| formula | space group | system | method | result |
|---|---|---|---|---|
| In2SSe2 | Immm | - | WC | DOS within ~0.2 eV of EF 0.265 states/eV per atom |
| tetragonal Cu4AgAl5 | P4/mmm, tetragonal | at the lattice parameters of Cu4NiAl5 | DFT (r2SCAN) | DOS within ~0.2 eV of EF 0.287 states/eV per atom; C11 153.3 GPa; C12 188.3 GPa; C13 179.9 GPa; C33 168.8 GPa; C44 73.96 GPa |